Calculated properties

Compound & Space group & Case & Theory & Remark & Result \\
\hline
CdZn2S2Se & P63mc & (10-10) surface, 3.4 Å film & HSEsol & - & computed band gap 3.2 eV \\
Sc-Au-Ga compound Sc4AuGa3 & P4/mmm, No. 123 & (110) surface, 9.4 Å thick film & r²SCAN+D3(BJ)-ATM & - & work function 4.0 eV \\
Ba2TiO4 & P21/c & H substituting for O (site 1 of 4), 1 in 16 & GW (G₀W₀@r²SCAN) & - & computed widest gap near the Fermi level 3.510 eV; computed gap between filled and empty levels 2.136 eV \\
barium copper tin sulfide & P3_121, No. 152 & S-site Se (site 1 of 2), site fraction 1/12 & DFT-r2SCAN & - & substitution energy 0.3 eV \\
Hf-Co-Ni compound HfCoNi4 & F-43m, No. 216 & neutral vacant Co site, 24-atom cell, μ_i = μ_i(pure element) & MACE-MPA-0 (machine-learned potential) & - & defect formation energy 1.2 eV \\
Hf-Nb-Zn compound Hf4NbZn5 & P4/mmm, No. 123 & (101) surface, 6.5 Å thick film & MACE-MPA-0 (machine-learned potential) & - & surface energy 1.7 J/m² \\
CoPt5 & P-62m & - & PBEsol+DMFT & - & largest lasting moment of a d shell in the paramagnet 1.719 μB; largest instantaneous moment of a d shell 1.970 μB; mass enhancement of the quasiparticles 2.066 \\
tungsten monohydride & P-3m1, No. 164 & W-site Ta, site fraction 1/18 & DFT-HSE06 & - & substitution energy -0.4 eV \\
Zn-Ga-Al compound Zn2Ga3Al6 & R-3m, No. 166 & neutral vacant Zn site, 44-atom cell, μ_i = μ_i(pure element) & DFT-PBEsol & - & defect formation energy 0.5 eV \\
calcium cadmium oxide Ca2CdO3 & P-3m1, No. 164 & - & DFT-r2SCAN & - & computed smallest direct gap 3.211 eV \\
Sc-V-Ni compound Sc2VNi9 & P4/mmm, No. 123 & vanadium-site Nb, site fraction 1/4 & DFT-HSE06 & doubtful: it includes the strain energy of another functional's geometry & substitution energy -0.5 eV \\
stannite Cu2CdGeSe4 & I-42m & Pd substituting for Ge, 1 in 5 & DFT (LDA) & doubtful: it includes the strain energy of another functional's geometry & substitution energy 1.2 eV \\
MgO & Fm-3m & - & HSE06+BSE & - & median energy of the optical transitions 10.40 eV \\
Cu7Al & R-3m & (11-20) surface, 3.9 Å film & DFT-HSE06 & - & work function 4.4 eV \\
potassium manganese rhenium fluoride K2MnReF12 & R-3m, No. 166 & - & MS-PBEl & - & net moment 0.2 μB per atom \\
bismuth indium sulfide BiIn3S6 & P2_1/m, No. 11 & - & DFT-HSE06 & - & computed smallest direct gap 2.443 eV; hole mass (harmonic mean over directions) 2.931 m_e \\
barium lutetium gold telluride BaLuAuTe3 & Cmcm, No. 63 & - & SevenNet-l3i5 (machine-learned potential) & - & elastic Debye temperature 124.7 K \\
Sc-Ru-Al compound Sc8Ru2Al & Cm, No. 8 & Sc-site W (5-fold site), site fraction 1/24 & rev-vdW-DF2 & - & density of states within about 0.4 eV of the Fermi level 0.866 states/eV per atom \\
K3Na2I5 & Immm & - & SevenNet-l3i5 (machine-learned potential) & - & energy of formation -1.5 eV per atom \\
calcium tantalum nitride CaTaN2 & R-3m, No. 166 & - & rev-vdW-DF2 & - & density of states within about 0.2 eV of the Fermi level 0.335 states/eV per atom; mean Fermi velocity 5.729 10⁵ m/s \\
TiZn6 & R-3m & (0001) surface, 6.9 Å film & DFT (LDA) & doubtful: it includes the strain energy of another functional's geometry & surface energy 1.6 J/m² \\
W-Ir-Rh compound W2IrRh & P4/mmm, No. 123 & - & DFT-r2SCAN & - & lattice constant a 2.748 Å; lattice constant c 7.819 Å; density 18.64 g/cm³; mean distance to the nearest neighbour 2.748 Å; shortest distance between two atoms 2.748 Å \\
B20 AlPt & P2_13, No. 198 & Pt-site Au, site fraction 1/32 & N12 & - & density of states within about 0.4 eV of the Fermi level 0.172 states/eV per atom \\
Sc2ZnAl3 & R-3m & Hf substituting for Sc, 1 in 8 & DFT-r2SCAN & - & substitution energy 0.2 eV \\